First-principles data

| formula | system | method | remark | result |
|---|---|---|---|---|
| glassy Al₃O₃N | reaction Al-O + NH3 → Al-NH2 + H-O of one molecule with one Al-O bond, at one 1.78 Å bond picked for a low transition state and for a low product, with the attacked Al bonded to 4 O and 1 N, and the leaving O to 3 Al at angles of 131° and 134° to the bond, at the transition state | r2SCAN+rVV10 | a learned potential made the glass; other bonds change too; the attacked bond doesn't fully break | net Bader charge of the aluminum atom under attack 2.49 e; Bader effective charge of the departing O atom -1.57 e; AIM charge on the nitrogen atom from the reactant molecule -1.60 e; partial charge (Bader) on the transferred H 0.59 e |
| glassy Al₂SiO₅ | reaction Al-O + HBr → Al-Br + H-O of one molecule with one Al-O bond, final state of the reaction at one typical site: 1.91 Å bond, attacked Al with 6 O neighbors, leaving O with 3 Al neighbors, angles to the bond 95° and 164° | r2SCAN+rVV10 | a learned potential made the glass; other bonds change too; the molecule falls apart with no barrier | net Bader charge of the aluminum atom under attack 2.51 e; Bader effective charge of the departing O atom -1.49 e; AIM charge on the bromine atom from the reactant molecule -0.78 e; partial charge (Bader) on the transferred H 0.62 e |